Simulation summary

formula	symmetry	system	theory	remark	result
pristine Mo(110)	-	reaction MoCl5 → MoCl5* (between the inhibitors) at a full inhibitor layer of 1-hexyne (bound by BuCCH → C6H9* + ½ H2; 5.9 per nm²), less one molecule per cell,, 10 Pa gas pressure, 1.54 nm² cell	transition-state theory on rev-vdW-DF2//r²SCAN+rVV10	not checked against measurements; from a constrained structure, not a true saddle; the adsorbed precursor is ionized, so this holds only at about one per cell; the product can fall back, so it assumes a further step that takes 1 s; the top may be a constrained point on the way into the layer; with estimated vibrations	log10 of the net rate per site in s⁻¹, ignoring competing reactions (250 °C) -1.0; log10 of the net rate per site in s⁻¹, ignoring competing reactions (400 °C) -3.9; log10 of the net rate per site in s⁻¹, ignoring competing reactions (550 °C) -5.8
rhombohedral LiNbO3	R3c	C_{Li} center	DD-RSH-CAM	this charge state isn't settled	distance from the C atom to its nearest neighbour, O (charge +3) 1.29 Å; displacement of the C atom from the lattice site (charge +3) 0.67 Å; distance from the C atom to its nearest neighbour, O (charge +2) 1.28 Å; displacement of the C atom from the lattice site (charge +2) 0.65 Å; distance from the C atom to its nearest neighbour, O (charge +1) 1.39 Å; displacement of the C atom from the lattice site (charge +1) 2.00 Å
Li5Ni3N3	P-62m	-	RPBE	not checked against measurements	ballistic conductance per area (across the (0001) plane) 1.22 ×10¹⁵ S/m²; ballistic conductance per area (across the (10-10) plane) 0.113 ×10¹⁵ S/m²; ballistic conductance per area (across the (11-20) plane) 0.117 ×10¹⁵ S/m²; ballistic conductance per area (across the (10-11) plane) 1.04 ×10¹⁵ S/m²; ballistic conductance per area (mean over all planes) 0.620 ×10¹⁵ S/m²
H2F3⁻-mediated Si–N bond breaking in the Si(NH2)2F-NHSiH3 cluster model of silicon nitride in water	-	3 added explicit waters, c(etchant) = 1 mol/L, along the associative path	r²SCAN-D4/SMD//B3LYP-D4	this method missed its lab check	Gibbs energy of the reactant complex relative to the separated reactants (25 °C) 3.0 kJ/mol; Gibbs energy of the first transition state relative to the separated reactants (Si-F forms, 25 °C) 24.7 kJ/mol; Gibbs energy of the first intermediate relative to the separated reactants (adduct, 25 °C) -46.9 kJ/mol; Gibbs energy of the second transition state relative to the separated reactants (H transfer, 25 °C) -39.4 kJ/mol; Gibbs energy of the second intermediate relative to the separated reactants (adduct, 25 °C) -53.5 kJ/mol; Gibbs energy of the third transition state relative to the separated reactants (Si-O forms, 25 °C) -25.5 kJ/mol
single Mo atom on bicrystalline freestanding monolayer h-BN, 21.8° tilt boundary, 5-7 ring structure with N-N bonds	-	-	HSE06+rVV10 on r²SCAN+rVV10 geometries	not checked against measurements; the highest hop lies on one face, not in the crossing	barrier to pass through the sheet from its deepest site 2.41 eV
pristine Cu(111)	-	reaction Hf(NMe2)4 → C8H23HfN4* + H* (by C-H scission; Hf(NMe2)4 = tetrakis(dimethylamido)hafnium) at a full inhibitor layer of methanethiol (bound by MeSH → CH3S* + ½ H2; 6.1 per nm²), less one molecule per cell,, 10 Pa gas pressure, 1.48 nm² cell	transition-state theory on optB88-vdW//r²SCAN+rVV10	not checked against measurements; the inhibitors move aside, over an unknown barrier; with estimated vibrations	Arrhenius activation energy of the reaction from the adsorbed state (250 °C) 0.65 eV; log10 of the rate constant of the reaction from the adsorbed state in s⁻¹ (250 °C) 6.8; log10 of the reaction probability per collision (250 °C) -10.4
gaseous WCl5(PMe3)⁺	-	singlet, cation of: pentachloro(trimethylphosphine)tungsten	ωB97X-D3(BJ)	-	zero-point energy 3.375 eV
reaction Ru(MeCp)2(g) + 12 H2(g) → Ru(s) + 5/2 C2H4(g) + 7 CH4(g)	-	-	ωB97M-V with measured sublimation enthalpies	this method missed its lab check	reaction enthalpy at 298 K -6.30 eV
bare Pt(111)	-	one impact of a neutral 6.8 eV Xe atom, incident at 30° from the normal, on a line that passes 0.39 Å from Pt at the top and 0.99 Å from Pt 2.3 Å below the top, slab at 0 K, depths below the host's highest atom, negative above it	r²SCAN molecular dynamics	one trajectory, not a mean	gain in potential energy (at 1.3 fs) -0.06 eV; gain in potential energy (at 24 fs) -0.11 eV; gain in potential energy (at 44.4 fs) -0.08 eV; gain in potential energy (at 65 fs) 0.28 eV; gain in potential energy (at 87 fs) 2.44 eV; gain in potential energy (at 97.5 fs) 4.29 eV
fluorinated monoclinic HfO2(-111), with 18.3 F per nm²	-	one impact of a neutral 25 eV Ar atom, incident along the normal, aimed at a point 0.1 Å from the highest atom, which is F, on a line that passes 0.08 Å from F 1.8 Å above the top and 0.69 Å from Hf at the top, slab at 0 K, depths below the host's highest atom, negative above it	r²SCAN molecular dynamics	the total energy wasn't well conserved; one trajectory, not a mean	kinetic energy of the projectile (at 97.9 fs) 0.37 eV
solid Bi(iPr)3	-	molecular crystal, space group Pc, 2 formula units per primitive cell	rev-vdW-DF2	this method missed its lab check on differences between like compounds; this functional's sublimation energies depend on the pseudopotentials	static sublimation energy (no vibrations) 82.6 kJ/mol; sublimation enthalpy at 298 K (estimated as the static energy minus 2RT) 77.6 kJ/mol; energy to separate the crystal into unrelaxed molecules 85.2 kJ/mol; energy change of a free molecule on relaxing from its shape in the crystal -2.7 kJ/mol
Ir(211) with adsorbed C2H5	-	-	optB88-vdW//rev-vdW-DF2	the same calculation in rev-vdW-DF2 missed its lab check	formation energy (against CH4(g) and H2(g)) 0.33 eV
α-cristobalite SiO2(101) surface with 4.9 single silanol groups per nm²	-	C atom (in C8H22HfN3; bonded to 3 H and C; one of 4 alike) of the adsorbed product of the step O-Hf(NEt2)3* + NH3 → O-Hf(NH2)(NEt2)2* + HNEt2 (earlier: Hf(NEt2)4 binds at O-H and loses NEt2 as HNEt2), coverage = 0.61/nm2	r²SCAN on r²SCAN+rVV10 geometries	the product may have lower forms	Bader charge of C (ground state) -0.05 e; Bader charge of C (with the core hole, counting its charge) -1.13 e; adsorbate's gain of Bader electrons with the core hole (which overstates the charge transfer) 0.06; range of the initial-state C 1s shifts over the like atoms (highest less lowest) 0.46 eV
gaseous H2O2⁺	-	doublet, cation of: hydrogen peroxide	ωB97X-D3(BJ)	-	zero-point energy 0.749 eV
reaction Al(CH3)3Cl* + TiCpCl2* → Ti(CH3)CpCl2* + Al(CH3)2Cl* on Al-terminated γ-TiAl(110)	-	-	optB88-vdW//rev-vdW-DF2	the same calculation in rev-vdW-DF2 missed its lab check; a lower minimum lies just before the saddle; only an estimate, as no saddle converged	activation barrier from the separately adsorbed reactants 1.41 eV
pristine NiAl (110) facet	-	surface Ni atom (bonded to 6 Al and 4 Ni, and to Cl of the adsorbate; 0.1 Å below the adsorbate-free surface's top heavy atom; one of 4 alike) beside reacted PCl3 (split into P (on Al and Ni) and 3 × Cl (on Al and Ni)), coverage = 1.08/nm2	r²SCAN ΔSCF on r²SCAN+rVV10 geometries	its lab check passed, but had no case like this; other products may be lower	core-level Ni 2p3/2 binding energy (from the Fermi level, calibrated to one measured line) 852.50 eV; core-level Ni 2p3/2 binding-energy shift (relative to the substrate's own line) -0.37 eV; initial-state part of the Ni 2p3/2 shift (relative to the substrate's own line) -0.30 eV; final-state (screening) part of the Ni 2p3/2 shift (relative to the substrate's own line) -0.07 eV
gas-phase dissociative ionization e⁻ + Ta(NtBu)(NEt2)2 → Ta(NEt2)2⁺ (rearranged) + NtBu + 2 e⁻	-	-	B2GP-PLYP-D3(BJ)//ωB97X-D3(BJ)	not checked against measurements; a ground state's spin is unsure	thermochemical threshold energy at 0 K 11.67 eV
formation of Al(CH3CH(CH2)CH3)2F* and RhF5* from Al(CH3CH(CH2)CH3)2* and RhF6* on the Al/Rh termination of RhAl(110)	-	-	r²SCAN+rVV10//rev-vdW-DF2	this method puts whole depositions too far uphill	reaction energy (each species adsorbed separately) -4.13 eV
amorphous Ga-Zn-O with Ga:Zn = 5:1	-	O vacancy holding one H (charge 0; as H on metal; the missing O was bonded to 3 Ga; nearest metals Ga at 1.7 Å, Ga at 1.9 Å, Ga at 2.1 Å, Ga at 3.4 Å and Ga at 3.5 Å)	HSE06 on r²SCAN geometries	not checked against measurements; a learned potential made the glass; it may ionize in a larger cell; this form is never the stable one in HSE06	standard deviation of the whole ESR pattern from In, Ga and H hyperfine splittings 80.9 mT; standard deviation of the whole ESR pattern from In, Ga and H hyperfine splittings (without the nucleus that adds most) 47.5 mT; participation ratio of the spin (as a share of a cell of about 170 atoms) 0.048
gas-phase reaction Hf(CH3O)(MeCp)2(CH3) + SiH3NHSiH3 → Hf(N(SiH3)2)(CH3O)(MeCp)2 + CH4	-	second reactant: a molecular model of an imide bridge; surface modeled: silicon nitride	ωB97X-D3(BJ)	-	Hf-N distance (new bond in the first product) 2.11 Å; Hf-N Mayer bond order (new bond in the first product) 0.81; Hirshfeld charge on the Hf in the first product 0.61 e; H-C distance (new bond in the second product) 1.10 Å; H-C Mayer bond order (new bond in the second product) 1.00
Si27C18O45H54 model of organosilicate glass (SiCOH) with a methyl-to-silicon ratio of 2:3	-	reaction Si-CH3 + H2O → Si-OH + CH4 of one molecule with one Si-CH3 bond, site selected as typical, Si–C distance 1.84 Å, first shell of 3 O and 1 C for the attacked Si, 3 H and 1 Si for the leaving C, Si–C–neighbor angles 109°, 110°, 113°	transition-state theory on r²SCAN+rVV10	not checked against measurements; the glass is a bond-switching model; may be several orders of magnitude too high; no tunnelling or back reaction	log10 of the rate constant in s⁻¹ (once the molecule is beside the bond, 25 °C) -22.5; log10 of the rate per bond in s⁻¹ (in equilibrium with the gas at 1 bar, 25 °C) -23.4
an O vacancy in amorphous InGaZnO4	-	168-atom sample no. 6	r²SCAN + transition-state theory	a learned potential made the glass; not checked against measurements	activation energy of the defect's diffusivity (charge +2, 100 to 400 °C) 1.25 eV; log10 of the diffusivity's Arrhenius prefactor in cm²/s (charge +2, 100 to 400 °C) -1.7
monoclinic HfO2(001) slab confined between the (001) faces of two TaN electrodes	-	Hf atom (bonded to 7 O at 2.00 to 2.38 Å; 5.2 Å into the monoclinic HfO2(001) from the electrode's outer plane) in a stack	r2SCAN	one small model of the interface; the stack has a lower, rebuilt form	Bader charge of Hf (ground state) 2.73 e
gaseous Fe(CO)4(NCMe)	-	name: (acetonitrile)tetracarbonyliron	B2GP-PLYP-D3(BJ)//ωB97X-D3(BJ)	not checked against measurements; spin-contaminated	anion vertical detachment energy (the anion is in loosely held pieces) 2.86 eV